Computed values

Crystal	Case	Theory	Mean BEC of V [e]	Mean BEC of Zr [e]	Mean BEC of O [e]	Mean BEC of N [e]
P21/c ZrO$_2$ co-doped with 3.12% V on the cation sublattice and 1.56% N on the anion sublattice	stress-free, one quasi-random Zr31VO63N cell	r²SCAN+rVV10	4.59	5.33	-2.66	-2.17